Computed values

Compound, Space group, Method, Result
MgNiGe, I4/mmm, DFT-r2SCAN, product of resistivity and electron mean free path along the least favourable axis 36.0 ×10⁻¹⁶ Ω m²; current spin polarisation P 31 %
tetragonal La9In2Ga, No. 123, DFT-r2SCAN, product of resistivity and electron mean free path along the least favourable axis 17.1 ×10⁻¹⁶ Ω m²; current spin polarisation P -3 %
rhombohedral LaMn2Si, No. 160, DFT-r2SCAN, product of resistivity and electron mean free path along the least favourable axis 158 ×10⁻¹⁶ Ω m²
monoclinic BaPtAs2, No. 10, r²SCAN+rVV10, product of resistivity and electron mean free path along the least favourable axis 116 ×10⁻¹⁶ Ω m²
orthorhombic YPd2Al5, No. 71, DFT-r2SCAN, product of resistivity and electron mean free path along the least favourable axis 17.9 ×10⁻¹⁶ Ω m²
orthorhombic TmCrB4, No. 55, DFT-r2SCAN, product of resistivity and electron mean free path along the least favourable axis 336 ×10⁻¹⁶ Ω m²
tetragonal SrAgGaSn2, No. 119, DFT-r2SCAN, product of resistivity and electron mean free path along the least favourable axis 39.7 ×10⁻¹⁶ Ω m²
tetragonal CaY2Zn3, No. 123, DFT-r2SCAN, product of resistivity and electron mean free path along the least favourable axis 19.2 ×10⁻¹⁶ Ω m²
Ca2CuRuO6, C2, r²SCAN+U, product of resistivity and electron mean free path along the least favourable axis 701 ×10⁻¹⁶ Ω m²; current spin polarisation P 100 %
BaSnSb, P4/nmm, r²SCAN+rVV10, product of resistivity and electron mean free path along the least favourable axis 38.5 ×10⁻¹⁶ Ω m²
triclinic Bi2MnPd3O8, No. 2, r²SCAN+U, product of resistivity and electron mean free path along the least favourable axis 306 ×10⁻¹⁶ Ω m²; current spin polarisation P 8 %
orthorhombic RuIrZn6, No. 25, DFT-r2SCAN, product of resistivity and electron mean free path along the least favourable axis 28.6 ×10⁻¹⁶ Ω m²
orthorhombic BaCuSi2, No. 59, DFT-r2SCAN, product of resistivity and electron mean free path along the least favourable axis 286 ×10⁻¹⁶ Ω m²
orthorhombic Ta4W3Pt, No. 47, DFT-r2SCAN, product of resistivity and electron mean free path along the least favourable axis 15.0 ×10⁻¹⁶ Ω m²
tetragonal Mg2Ir5AlP2, No. 127, DFT-r2SCAN, product of resistivity and electron mean free path along the least favourable axis 40.5 ×10⁻¹⁶ Ω m²
monoclinic VMoAu, No. 12, DFT-r2SCAN, product of resistivity and electron mean free path along the least favourable axis 37.2 ×10⁻¹⁶ Ω m²
orthorhombic Zr5Ru6Zn, No. 71, DFT-r2SCAN, product of resistivity and electron mean free path along the least favourable axis 18.5 ×10⁻¹⁶ Ω m²
trigonal W2Mo6Cr, No. 164, DFT-r2SCAN, product of resistivity and electron mean free path along the least favourable axis 13.5 ×10⁻¹⁶ Ω m²
tetragonal NbRh5Zn4, No. 123, DFT-r2SCAN, product of resistivity and electron mean free path along the least favourable axis 19.2 ×10⁻¹⁶ Ω m²
orthorhombic AgAuZn3, No. 62, DFT-r2SCAN, product of resistivity and electron mean free path along the least favourable axis 12.7 ×10⁻¹⁶ Ω m²
ScCu4Si2, R-3m, DFT-r2SCAN, product of resistivity and electron mean free path along the least favourable axis 16.9 ×10⁻¹⁶ Ω m²
hexagonal BaNi3Ge2, No. 194, DFT-r2SCAN, product of resistivity and electron mean free path along the least favourable axis 61.8 ×10⁻¹⁶ Ω m²
orthorhombic TiSnSb, No. 70, DFT-r2SCAN, product of resistivity and electron mean free path along the least favourable axis 27.8 ×10⁻¹⁶ Ω m²
orthorhombic Sc6Rh2Au, No. 71, DFT-r2SCAN, product of resistivity and electron mean free path along the least favourable axis 46.9 ×10⁻¹⁶ Ω m²
Ag4Zn5Ga, P4/mmm, DFT-r2SCAN, product of resistivity and electron mean free path along the least favourable axis 11.0 ×10⁻¹⁶ Ω m²
tetragonal Sc2FeRh, No. 123, DFT-r2SCAN, product of resistivity and electron mean free path along the least favourable axis 12.6 ×10⁻¹⁶ Ω m²; current spin polarisation P 12 %
tetragonal ScHf5Si4, No. 83, DFT-r2SCAN, product of resistivity and electron mean free path along the least favourable axis 26.6 ×10⁻¹⁶ Ω m²; current spin polarisation P 18 %
tetragonal La5Cu2Ge, No. 140, DFT-r2SCAN, product of resistivity and electron mean free path along the least favourable axis 25.2 ×10⁻¹⁶ Ω m²; current spin polarisation P 7 %
Sr2Ag3Al4Sn, P-4m2, DFT-r2SCAN, product of resistivity and electron mean free path along the least favourable axis 26.0 ×10⁻¹⁶ Ω m²
tetragonal Ba2CaPd3Sb4, No. 115, r²SCAN+rVV10, product of resistivity and electron mean free path along the least favourable axis 71.5 ×10⁻¹⁶ Ω m²
monoclinic MgPd4Ag, No. 12, DFT-r2SCAN, product of resistivity and electron mean free path along the least favourable axis 16.7 ×10⁻¹⁶ Ω m²
tetragonal ScZr4, No. 87, DFT-r2SCAN, product of resistivity and electron mean free path along the least favourable axis 10.0 ×10⁻¹⁶ Ω m²